3C-SiC, substitutional Sr on the Si site, q = +2, S = 2/2, without phonon–carrier scattering, n_def = 1×10²⁰ cm⁻³ by r2SCAN + T-matrix and Boltzmann transport (remark: this method missed its lab check on dopants that give free carriers; the defect's scattering is probably a little low; leaves out scattering by the defect's spin or reorientation; may not be converged in the phonon mesh) -> κ_lat(200 K) 222 W/m·K, κ_lat(400 K) 150 W/m·K, κ_lat(600 K) 113 W/m·K
dehydrated amorphous SiO2 with strained, exposed Si sites and 1.4 free OH/nm², surface O atom (bonded to H and Si, and to Hf of the adsorbate; 0.2 Å above the adsorbate-free surface's top heavy atom) beside reacted HfF4 (split into F2Hf (on O) and 2 × F (on Si)), adsorption density 0.69 nm⁻² by r2SCAN+rVV10 (remark: one small patch, and a learned potential made the glass; the surface is metastable, as it has a lower form; other products may be lower) -> oxygen–hydrogen bond length 0.96 Å, oxygen–silicon bond length 1.66 Å, surface–adsorbate O–Hf bond length 2.44 Å
monoclinic Ga1 In1 O4 Zn1 (space group P2/m, no. 10), substitutional N on the O site complexed with substitutional Si on the Ga site, no cation disorder, lowest-energy defect geometry at each charge by HSE06 (remark: the supercell may bias an open shell's anisotropy; not checked against measurements) -> lowest diagonal component of the elastic dipole tensor in its principal axes, for charge state +1 and a Fermi level at the valence band edge (positive if it swells the crystal) -6.0 eV, elastic dipole tensor, middle principal component, q = +1, EF at VBM, positive if the defect expands the lattice -3.2 eV, largest principal elastic dipole component, q = +1, Fermi level referenced to and set at the VBM (positive sign for lattice dilation) 4.5 eV
O-vacancy defect near the Hf0.5Zr0.5O2(100) (orthorhombic)/SiO2 (amorphous) interface, interface 1, depth 0.6 Å into a-SiO2, CN(Hf) = 1, CN(Si) = 1 by TASK (remark: one site in one model; includes a wider rearrangement of the stack; not converged with the cell's size; the same calculation in HSE06 missed its lab check) -> E(+2/0) − Ev, orthorhombic Hf0.5Zr0.5O2 3.93 eV
the reaction MoO(CH3)F3* → MoOF3* + CH3* on Mo(110) by harmonic transition-state theory on r2SCAN+rVV10//rev-vdW-DF2 (remark: the same calculation in rev-vdW-DF2 missed its lab check on barriers) -> log10 k_fwd (s⁻¹) at 200 °C 10.7, log10 k_fwd (s⁻¹) at 300 °C 11.1, log10 k_fwd (s⁻¹) at 400 °C 11.5, log10 of the reverse reaction rate per site in s⁻¹ at unit coverages and 300 °C 4.5
NH2/NH-terminated amorphous Si3N4 (4.3 NH2/nm², 4.3 NH/nm²), MoCl5 adsorbed on a full inhibitor layer of 1,2,4-triazole (bound by triazole + NH2* → C2H2N3* + NH3; 3.4 per nm²), slab cell with a surface area of 1.16 nm² by transition-state theory on rev-vdW-DF2//r2SCAN+rVV10 (remark: not checked against measurements; one patch of a glass that a learned potential made; the slab has a lower form; with estimated vibrations) -> Arrhenius activation energy for molecular desorption (400 °C) 1.33 eV, lg(k_des/s⁻¹), molecular desorption, T = 250 °C 6.2, lg(k_des/s⁻¹), molecular desorption, T = 400 °C 9.1, lg(k_des/s⁻¹), molecular desorption, T = 550 °C 10.9
tetragonal Hf1 O4 Si1 (space group I4_1/amd, no. 141), substitutional N on the O site complexed with a H interstitial defect, charge 0, C1 symmetry, local vibrational mode: the 3rd highest of 3, a bend or wag of H across its bond to N, in a phonon gap by r2SCAN (remark: its lab check passed, but had no case like this) -> harm. freq. 787 cm-1, ν̃_harm (¹⁴N → ¹⁵N at the defect's N) 784 cm-1
hexagonal Ru (space group P6_3/mmc, no. 194), W substituting for Ru at the unstable stacking fault for 1/3[1-100] slip on (0001) by r2SCAN -> Bader charge of W at the site nearest the fault plane 0.86 e, nearest-neighbor distance of W on the site nearest the fault plane 2.651 Å, tungsten Bader net charge away from the fault (bulk-like site) 0.91 e, shortest bond length of W in the bulk-like region away from the fault 2.649 Å, ΔV_rel at a site remote from the fault plane 2.3 Å^3
gas-phase electron-impact dissociative ionization Fe(CO)4(OH2) + e⁻ → H2O⁺ + Fe(CO)4 + 2e⁻ by ωB97M-V//ωB97X-D3(BJ) (remark: not checked against measurements; the double hybrid and the other functionals disagree; a ground state's spin is unsure) -> reaction threshold energy from thermochemistry at 0 K 12.82 eV
polar o-ZrO2 with 3.12% of the cations replaced by Zn and 1.56% of the O sites left vacant as compensation, fully relaxed, single Zr31ZnO63 SQS by r2SCAN (remark: not checked against measurements) -> bulk modulus (Voigt–Reuss–Hill average) 196 GPa, shear modulus (Voigt–Reuss–Hill average) 98 GPa
Mo/N-terminated β-Mo2N(001) with adsorbed MoO(NH3)Cl by RPBE//rev-vdW-DF2 (remark: the same calculation in rev-vdW-DF2 missed its lab check) -> formation energy relative to Mo(s), HCl(g), NH3(g), H2O(g) and H2(g) -2.35 eV
cubic Rh (space group Fm-3m, no. 225), substitutional Cu by PBEsol (remark: this method missed its lab check) -> triply degenerate eigenvalue of the elastic dipole tensor (> 0 for dilatation of the crystal) -2.7 eV
SiF2N(CH3)2* → N(CH3)2* + SiF2* reaction on silicon-terminated MnP-type RhSi(011) (axes b < a < c) by RPBE//rev-vdW-DF2 -> forward barrier Ea,fwd, referenced to the adsorbed reactant 0.44 eV
substitutional Ga impurity at a lattice site 4.6 Å beneath the (110) surface of Ta by BEEF-vdW on rescaled rev-vdW-DF2 geometries (remark: the same calculation in rev-vdW-DF2 missed its lab check on pure metals) -> energy change on replacing one tantalum atom with gallium drawn from gaseous GaH3 less 3/2 H2, the removed atom going to solid tantalum -1.53 eV
transition state for gas-phase ligand exchange between MoCl4 and Zn(C2H5)2 to give Mo(C2H5)Cl3 and Zn(C2H5)Cl, along the triplet reaction path by ωB97X-D3(BJ) -> d(Mo–Cl) of the breaking bond 2.39 Å, Mayer bond order of the breaking Mo–Cl bond 0.74, d(Zn–C) of the breaking bond 2.21 Å, Mayer bond order of the breaking Zn–C bond 0.35, bond-forming Mo···C distance 2.28 Å, Mayer bond order of the forming Mo-C bond 0.72
clean (110) surface of tungsten, C atom (in CH3; bonded to 3 H, and to 3 W of the surface) of the adsorbed product of the step AlMe3 → AlMe2* + Me*, adsorption density 0.88 nm⁻² by PBEsol ΔSCF on r2SCAN+rVV10 geometries (remark: its lab check passed, but had no case like this; the product may have lower forms) -> C 1s core-level binding energy relative to EF (calibrated against one experimental peak) 284.63 eV